According to ωB97M-V/SMD//B3LYP-D4, the first transition state in the aqueous cleavage of the Si-O bond of Si(OH)3-OSi(OH)3 (a cluster model of SiO2) by acid hydrolysis with H3O⁺ (6 further explicit waters, etchant at 1 mol/L, associative path; at this point: Si-O forms) has a Si-O WBO (bond to leaving group) of 0.68, an IAO atomic charge at the Si centre of 1.90 e, an IAO partial charge of the leaving oxygen atom of -1.02 e and a forming-bond Si–O Wiberg index of 0.27. According to ωB97M-V/SMD//B3LYP-D4, the first intermediate in the aqueous cleavage of the Si-O bond of SiF3-OHf(OH)3 (a cluster model of a silicate of Hf) by HF (3 further explicit waters, etchant at 1 mol/L, associative path; at this point: adduct) has a Si-O WBO (bond to leaving group) of 0.76, an IAO atomic charge at the Si centre of 2.03 e and an IAO partial charge of the leaving oxygen atom of -0.94 e. According to ωB97M-V/SMD//B3LYP-D4, the third transition state in the aqueous cleavage of the Si-O bond of Si(OSiH3)2F-OSiH3 (a cluster model of SiO2) by water (3 further explicit waters, in pure water, associative path; at this point: H transfer) has a Si-O WBO (bond to leaving group) of 0.67. According to ωB97M-V/SMD//B3LYP-D4, the first transition state in the aqueous cleavage of the Si-O bond of Si(OH)3-OAs(OH)2 (a cluster model of arsenic-doped oxide) by HF with H3PO4 (3 further explicit waters, etchant at 1 mol/L, its parts already together, associative path; at this point: Si-F forms and H transfer) has a Si-O WBO (bond to leaving group) of 0.72, an IAO atomic charge at the Si centre of 1.90 e, an IAO partial charge of the leaving oxygen atom of -0.95 e and a forming-bond Si–F Wiberg index of 0.22. According to ωB97M-V/SMD//B3LYP-D4, the intermediate in the aqueous cleavage of the Si-O bond of Si-OH at a corner of the cube Si8O12, whose other corners bear H (a cluster model of SiO2) by F⁻ (3 further explicit waters, etchant at 1 mol/L, associative path; at this point: adduct) has a Si-O WBO (bond to leaving group) of 0.69, an IAO atomic charge at the Si centre of 1.91 e, an IAO partial charge of the leaving oxygen atom of -0.88 e and a Wiberg bond order of the new Si–F bond of 0.46. At the ωB97M-V/SMD//B3LYP-D4 level, the second transition state in the aqueous cleavage of the Si-O bond of Si(OH)3-OHf(OH)3 (a cluster model of a silicate of Hf) by water (helped by H3PO4) (3 further explicit waters, etchant at 1 mol/L, associative path; at this point: Si-O breaks) shows a Si-O WBO (bond to leaving group) of 0.21, an IAO atomic charge at the Si centre of 1.91 e and an IAO partial charge of the leaving oxygen atom of -0.83 e. At the ωB97M-V/SMD//B3LYP-D4 level, the fourth intermediate in the aqueous cleavage of the Si-O bond of SiF3-OAl(OH)3⁻ (a cluster model of a silicate of Al) by OH⁻ (3 further explicit waters, etchant at 1 mol/L, associative path; at this point: adduct) (remark: continuum solvation is poor at so high a charge) shows a Si-O WBO (bond to leaving group) of 0.51, an IAO atomic charge at the Si centre of 1.94 e and an IAO partial charge of the leaving oxygen atom of -0.85 e. At the ωB97M-V/SMD//B3LYP-D4 level, the first intermediate species in the splitting of the Si–O linkage of Si(OH)F2–OSiH3 (a molecular cluster model of SiO2) by H3PO4 attack in water (2 further explicit waters, etchant at 1 mol/L, associative path; at this point: adduct) shows a Si-O WBO (bond to leaving group) of 0.66, an IAO atomic charge at the Si centre of 1.98 e and an IAO partial charge of the leaving oxygen atom of -1.00 e. According to ωB97M-V/SMD//B3LYP-D4, the second intermediate in the aqueous cleavage of the Si-O bond of Si(OSi(OH)3)2(OH)-OSi(OH)3 (a cluster model of SiO2) by H3PO4 (3 further explicit waters, etchant at 1 mol/L, associative path; at this point: adduct) has a Si-O WBO (bond to leaving group) of 0.32, an IAO atomic charge at the Si centre of 1.90 e and an IAO partial charge of the leaving oxygen atom of -0.85 e. According to ωB97M-V/SMD//B3LYP-D4, the first transition state for Si–O bond cleavage in Si(OSiH3)F2-OSiH3 (SiO2 cluster model) by H3PO4 in water (4 further explicit waters, etchant at 1 mol/L, associative path; at this point: Si-O forms) has a Si-O WBO (bond to leaving group) of 0.77, an IAO atomic charge at the Si centre of 2.01 e, an IAO partial charge of the leaving oxygen atom of -1.01 e and a forming-bond Si–O Wiberg index of 0.20. According to ωB97M-V/SMD//B3LYP-D4, the fourth intermediate in the aqueous cleavage of the Si-O bond of SiF3-OSn(OH)3 (a cluster model of a silicate of Sn) by F⁻ (3 further explicit waters, etchant at 1 mol/L, associative path; at this point: adduct) has a Si-O WBO (bond to leaving group) of 0.43, an IAO atomic charge at the Si centre of 1.97 e and an IAO partial charge of the leaving oxygen atom of -0.84 e. According to ωB97M-V/SMD//B3LYP-D4, the first saddle point along the Si–O bond-breaking path for Si(OSiH3)F2-OSiH3 (SiO2 cluster model) + H2O in the aqueous phase (2 further explicit waters, in pure water, associative path; at this point: Si-O forms) has a Si-O WBO (bond to leaving group) of 0.73, an IAO atomic charge at the Si centre of 2.01 e, an IAO partial charge of the leaving oxygen atom of -1.01 e and a forming-bond Si–O Wiberg index of 0.21. At the ωB97M-V/SMD//B3LYP-D4 level, the second transition state in the aqueous cleavage of the Si-O bond of Si(CH3)2(OH)-OSi(OH)3 (a cluster model of a low-k organosilicate) by HF with H3PO4 (3 further explicit waters, etchant at 1 mol/L, its parts already together, associative path; at this point: H transfer) shows a Si-O WBO (bond to leaving group) of 0.47, an IAO atomic charge at the Si centre of 1.69 e and an IAO partial charge of the leaving oxygen atom of -1.01 e. According to ωB97M-V/SMD//B3LYP-D4, the fourth transition state in the aqueous cleavage of the Si-O bond of Si(OSiH3)2F-OSiH3 (a cluster model of SiO2) by water (helped by F⁻) (3 further explicit waters, etchant at 1 mol/L, associative path; at this point: Si-O breaks) has a Si-O WBO (bond to leaving group) of 0.24, an IAO atomic charge at the Si centre of 1.93 e and an IAO partial charge of the leaving oxygen atom of -0.88 e. According to ωB97M-V/SMD//B3LYP-D4, the first transition state in the aqueous cleavage of the Si-O bond of SiF3-OSn(OH)3 (a cluster model of a silicate of Sn) by HF (3 further explicit waters, etchant at 1 mol/L, associative path; at this point: Si-F forms and H transfer) has a Si-O WBO (bond to leaving group) of 0.86, an IAO atomic charge at the Si centre of 2.05 e, an IAO partial charge of the leaving oxygen atom of -1.04 e and a forming-bond Si–F Wiberg index of 0.19. According to ωB97M-V/SMD//B3LYP-D4, the third reaction intermediate for HF2⁻-induced rupture of the Si-O bond in a SiF3-OSiH3 cluster representing SiO2, in aqueous solution (2 further explicit waters, etchant at 1 mol/L, associative path; at this point: adduct) has a Si-O WBO (bond to leaving group) of 0.38, an IAO atomic charge at the Si centre of 2.01 e and an IAO partial charge of the leaving oxygen atom of -0.84 e. At the ωB97M-V/SMD//B3LYP-D4 level, the first transition state in the aqueous cleavage of the Si-O bond of Si(OH)3-OAl(OH)3⁻ (a cluster model of a silicate of Al) by H3PO4 (3 further explicit waters, etchant at 1 mol/L, associative path; at this point: Si-O forms) shows a forming-bond Si–O Wiberg index of 0.26. At the ωB97M-V/SMD//B3LYP-D4 level, the fourth transition state in the aqueous cleavage of the Si-O bond of SiF-O at a corner of the prism Si6O9, on the edge between its two triangles, whose other corners bear H (a cluster model of SiO2) by HF2⁻ (3 further explicit waters, etchant at 1 mol/L, associative path; at this point: Si-O breaks) shows a Si-O WBO (bond to leaving group) of 0.04, an IAO atomic charge at the Si centre of 1.99 e and an IAO partial charge of the leaving oxygen atom of -0.91 e. According to ωB97M-V/SMD//B3LYP-D4, the first transition state for Si–O bond cleavage in Si(OH)2F-OSi(OH)3 (SiO2 cluster model) by HF in water (4 further explicit waters, etchant at 1 mol/L, associative path; at this point: Si-F forms) has a Si-O WBO (bond to leaving group) of 0.71, an IAO atomic charge at the Si centre of 1.98 e, an IAO partial charge of the leaving oxygen atom of -1.02 e and a forming-bond Si–F Wiberg index of 0.20. At the ωB97M-V/SMD//B3LYP-D4 level, the first intermediate in the aqueous cleavage of the Si-O bond of SiF3-OHf(OH)3 (a cluster model of a silicate of Hf) by H3PO4 (3 further explicit waters, etchant at 1 mol/L, associative path; at this point: adduct) shows a Si-O WBO (bond to leaving group) of 0.73, an IAO atomic charge at the Si centre of 2.00 e and an IAO partial charge of the leaving oxygen atom of -0.90 e. According to ωB97M-V/SMD//B3LYP-D4, the sixth transition state in the aqueous cleavage of the Si-O bond of Si(NH2)2(OH)-OSiH3 (a cluster model of silicon oxynitride) by HF with H3PO4 (3 further explicit waters, etchant at 1 mol/L, its parts already together, associative path; at this point: Si-O breaks) has a Si-O WBO (bond to leaving group) of 0.10, an IAO atomic charge at the Si centre of 1.89 e and an IAO partial charge of the leaving oxygen atom of -0.90 e. At the ωB97M-V/SMD//B3LYP-D4 level, the first intermediate in the aqueous cleavage of the Si-O bond of Si(OH)3-OC2H5 (a cluster model of deposited SiO2) by HF (3 further explicit waters, etchant at 1 mol/L, associative path; at this point: adduct) shows a Si-O WBO (bond to leaving group) of 0.55, an IAO atomic charge at the Si centre of 1.90 e, an IAO partial charge of the leaving oxygen atom of -0.75 e and a Wiberg bond order of the new Si–F bond of 0.47. At the ωB97M-V/SMD//B3LYP-D4 level, the second transition state in the aqueous cleavage of the Si-O bond of Si(OH)2-O in the ring Si(OH)2O(SiH2O)4 (a cluster model of SiO2) by H2F3⁻ (3 further explicit waters, etchant at 1 mol/L, associative path; at this point: Si-O breaks and 2 H transfers) shows a Si-O WBO (bond to leaving group) of 0.37, an IAO atomic charge at the Si centre of 1.91 e and an IAO partial charge of the leaving oxygen atom of -0.90 e. According to ωB97M-V/SMD//B3LYP-D4, the third intermediate in the aqueous cleavage of the Si-O bond of Si(OSiH3)2(OH)-OH (a cluster model of SiO2) by F⁻ with NH4⁺ (3 further explicit waters, etchant at 1 mol/L, its parts already together, associative path; at this point: adduct) has a Si-O WBO (bond to leaving group) of 0.38, an IAO atomic charge at the Si centre of 1.90 e, an IAO partial charge of the leaving oxygen atom of -0.71 e and a Wiberg bond order of the new Si–F bond of 0.50. At the ωB97M-V/SMD//B3LYP-D4 level, the third transition state in the aqueous cleavage of the Si-O bond of SiF-O at a corner of the prism Si6O9, on the edge between its two triangles, whose other corners bear H (a cluster model of SiO2) by H3PO4 (3 further explicit waters, etchant at 1 mol/L, associative path; at this point: H transfer) shows a Si-O WBO (bond to leaving group) of 0.42, an IAO atomic charge at the Si centre of 1.86 e and an IAO partial charge of the leaving oxygen atom of -0.88 e. At the ωB97M-V/SMD//B3LYP-D4 level, the second transition state in the aqueous cleavage of the Si-O bond of Si((CH2)3NH2)(OH)2-OSiH3 (a cluster model of a low-k film or a silane's monolayer) by water (helped by H3PO4) (3 further explicit waters, etchant at 1 mol/L, associative path; at this point: Si-O breaks and H transfer) shows a Si-O WBO (bond to leaving group) of 0.36, an IAO atomic charge at the Si centre of 1.75 e and an IAO partial charge of the leaving oxygen atom of -0.92 e. At the ωB97M-V/SMD//B3LYP-D4 level, aqueous Si(GeH3)3-OH (before any attack on the bond shown by the dash) shows a Si-O WBO (bond to leaving group) of 0.74, an IAO atomic charge at the Si centre of 0.64 e, an IAO partial charge of the leaving oxygen atom of -0.90 e, a highest occupied molecular orbital (HOMO) energy of -9.041 eV and a LUMO energy (may be a diffuse state) of 0.870 eV. According to ωB97M-V/SMD//B3LYP-D4, the second intermediate in the aqueous cleavage of the Si-O bond of SiF3-OZr(OH)3 (a cluster model of a silicate of Zr) by HF (3 further explicit waters, etchant at 1 mol/L, associative path; at this point: adduct) has a Si-O WBO (bond to leaving group) of 0.64, an IAO atomic charge at the Si centre of 2.06 e and an IAO partial charge of the leaving oxygen atom of -0.84 e. At the ωB97M-V/SMD//B3LYP-D4 level, the first transition state in the aqueous cleavage of the Si-O bond of Si(C(CH3)3)(OH)2-OSiH3 (a cluster model of a low-k film or a silane's monolayer) by water (helped by H3PO4) (3 further explicit waters, etchant at 1 mol/L, associative path; at this point: Si-O forms and 2 H transfers) shows a Si-O WBO (bond to leaving group) of 0.46, an IAO atomic charge at the Si centre of 1.75 e, an IAO partial charge of the leaving oxygen atom of -0.89 e and a forming-bond Si–O Wiberg index of 0.32. According to ωB97M-V/SMD//B3LYP-D4, the first transition state in the aqueous cleavage of the Si-O bond of SiF3-OAl(OH)3⁻ (a cluster model of a silicate of Al) by HF with H3O⁺ (3 further explicit waters, etchant at 1 mol/L, its parts already together, associative path; at this point: Si-F forms) has a Si-O WBO (bond to leaving group) of 0.89, an IAO atomic charge at the Si centre of 2.04 e, an IAO partial charge of the leaving oxygen atom of -1.06 e and a forming-bond Si–F Wiberg index of 0.20.